DFT results

hydroxylated (0001) slab of wurtzite ZnO (bridging OH: 5.6 nm⁻²), surface Zn atom (bonded to 3 O, and to F of the adsorbate; 1.4 Å below the adsorbate-free surface's top heavy atom; one of 2 alike) beside reacted NF3 (split into NO (with O from the slab, on O) and 3 × F (on Zn)), surface concentration Γ = 0.92 nm⁻²; r2SCAN on r2SCAN+rVV10 geometries (remark: the slab has an unscreened polarization field; other products may be lower); ground-state partial charge on Zn from Bader analysis: 1.30 e; Bader charge of Zn with the core hole (hole charge included): 1.89 e